At the binary-encounter-Bethe (BEB) theory on G0W0 levels//ωB97X-D3(BJ) level, gaseous HfF3(NMe2) (name: (dimethylamido)trifluorohafnium) (remark: not checked against measurements) shows an electron-impact ionization rate coefficient (Maxwellian electrons, kT = 2 eV) of 2.2e-16 m³/s, an electron-impact ionization rate coefficient (Maxwellian electrons, kT = 3 eV) of 1.9e-15 m³/s, an electron-impact ionization rate coefficient (Maxwellian electrons, kT = 5 eV) of 1.4e-14 m³/s and an electron-impact ionization rate coefficient (Maxwellian electrons, kT = 10 eV) of 8.6e-14 m³/s.
According to binary-encounter-Bethe (BEB) theory on G0W0 levels//ωB97X-D3(BJ), gaseous Sn(tBu)(NMe2)2 (name: (tert-butyl)bis(dimethylamido)tin) (remark: not checked against measurements) has an electron-impact ionization rate coefficient (Maxwellian electrons, kT = 2 eV) of 1.7e-15 m³/s, an electron-impact ionization rate coefficient (Maxwellian electrons, kT = 3 eV) of 1e-14 m³/s, an electron-impact ionization rate coefficient (Maxwellian electrons, kT = 5 eV) of 5.5e-14 m³/s and an electron-impact ionization rate coefficient (Maxwellian electrons, kT = 10 eV) of 2.6e-13 m³/s.
At the binary-encounter-Bethe (BEB) theory on G0W0 levels//ωB97X-D3(BJ) level, gaseous Ga(allyl)2 (name: bis(allyl)gallium) (remark: not checked against measurements) shows an electron-impact ionization rate coefficient (Maxwellian electrons, kT = 2 eV) of 1.1e-15 m³/s, an electron-impact ionization rate coefficient (Maxwellian electrons, kT = 3 eV) of 6.6e-15 m³/s, an electron-impact ionization rate coefficient (Maxwellian electrons, kT = 5 eV) of 3.4e-14 m³/s and an electron-impact ionization rate coefficient (Maxwellian electrons, kT = 10 eV) of 1.5e-13 m³/s.
At the binary-encounter-Bethe (BEB) theory on G0W0 levels//ωB97X-D3(BJ) level, gaseous BF3(NHMe2) (name: (dimethylamine)trifluoroboron) (remark: not checked against measurements) shows an electron-impact ionization rate coefficient (Maxwellian electrons, kT = 2 eV) of 5.6e-17 m³/s, an electron-impact ionization rate coefficient (Maxwellian electrons, kT = 3 eV) of 8.2e-16 m³/s, an electron-impact ionization rate coefficient (Maxwellian electrons, kT = 5 eV) of 8.5e-15 m³/s and an electron-impact ionization rate coefficient (Maxwellian electrons, kT = 10 eV) of 6.2e-14 m³/s.
At the binary-encounter-Bethe (BEB) theory on Hartree-Fock orbitals with an ωB97M-V threshold level, gaseous Co(CO)(NO)(PMe3) (name: carbonyl(nitrosyl)(trimethylphosphine)cobalt) (remark: not checked against measurements; its ionization threshold is unsure; spin-contaminated) shows an electron-impact ionization rate coefficient (Maxwellian electrons, kT = 2 eV) of 7e-16 m³/s, an electron-impact ionization rate coefficient (Maxwellian electrons, kT = 3 eV) of 4e-15 m³/s, an electron-impact ionization rate coefficient (Maxwellian electrons, kT = 5 eV) of 2.2e-14 m³/s and an electron-impact ionization rate coefficient (Maxwellian electrons, kT = 10 eV) of 1.2e-13 m³/s.
According to binary-encounter-Bethe (BEB) theory on G0W0 levels//ωB97X-D3(BJ), gaseous Al(OMe)2 (name: dimethoxoaluminium) (remark: not checked against measurements) has an electron-impact ionization rate coefficient (Maxwellian electrons, kT = 2 eV) of 4.1e-16 m³/s, an electron-impact ionization rate coefficient (Maxwellian electrons, kT = 3 eV) of 2.9e-15 m³/s, an electron-impact ionization rate coefficient (Maxwellian electrons, kT = 5 eV) of 1.8e-14 m³/s and an electron-impact ionization rate coefficient (Maxwellian electrons, kT = 10 eV) of 8.8e-14 m³/s.
According to binary-encounter-Bethe (BEB) theory on G0W0 levels//ωB97X-D3(BJ), gaseous CaF (name: calcium monofluoride) (remark: not checked against measurements) has an electron-impact ionization rate coefficient (Maxwellian electrons, kT = 2 eV) of 2.2e-15 m³/s, an electron-impact ionization rate coefficient (Maxwellian electrons, kT = 3 eV) of 7.9e-15 m³/s, an electron-impact ionization rate coefficient (Maxwellian electrons, kT = 5 eV) of 2.5e-14 m³/s and an electron-impact ionization rate coefficient (Maxwellian electrons, kT = 10 eV) of 6.9e-14 m³/s.
At the binary-encounter-Bethe (BEB) theory on G0W0 levels//ωB97X-D3(BJ) level, gaseous GaCl(NH2) (name: amidochlorogallium) (remark: not checked against measurements) shows an electron-impact ionization rate coefficient (Maxwellian electrons, kT = 2 eV) of 3.3e-16 m³/s, an electron-impact ionization rate coefficient (Maxwellian electrons, kT = 3 eV) of 2.5e-15 m³/s, an electron-impact ionization rate coefficient (Maxwellian electrons, kT = 5 eV) of 1.5e-14 m³/s and an electron-impact ionization rate coefficient (Maxwellian electrons, kT = 10 eV) of 7.1e-14 m³/s.